Within HISS, a nearest-neighbor $\mathrm{B_{Si}}$–$\mathrm{O_{N}}$ pair in β-Si$_{3}$N$_{4}$ (N site, CN = 3 (Si), d$_{avg}$ = 1.74 Å, M = 1 μB (q = -1), 0 μB (q = -2), metastable at q = -2) (remark: one charge is never the lowest (negative U); the pair isn't bound at some charges; this method missed its lab check) is found to have a transition level above valence band (-1/-2) of 5.92 eV and a transition level below conduction band (-1/-2) of 0.70 eV. Within r2SCAN on HSE06 geometries, Sb on N's site in wurtzite AlN (P63mc) (charge +1, spin 1/2, about C3v symmetry, nucleus: N with 4 Al at 1.87 to 1.90 Å, 3.07 Å from the atom with the most spin, mean of 3 alike) is found to have a quadrupole coupling eQVzz/h of ¹⁴N of 0.40 MHz and a net spin on the atom (in its Voronoi cell) of 0.080 electrons. Within HSE06 on r2SCAN geometries, an O atom (bonded to 2 In and 2 Zn; 3.50 Å from the defect) at interstitial H (charge -1; as H on metal; nearest metals Zn at 1.6 Å, Zn at 1.7 Å, In at 2.9 Å, In at 3.3 Å and Zn at 3.6 Å) in amorphous indium zinc oxide with an atomic In:Zn ratio of 2:1 (remark: such values missed their lab check; a learned potential made the glass; usually not the lowest form at this charge; includes a lasting rearrangement of the glass) is found to have a quadrupole coupling C_Q of ¹⁷O of 1.50 MHz. Within PBEsol at r2SCAN's lattice, a nearest-neighbor $\mathrm{S_{C}}$–$\mathrm{C_{i}}$ pair in C (Fd$\bar{3}$m) (charge state +2, C1 symmetry) is found to have a bond length C-C (the shortest at the defect) of 1.309 Å.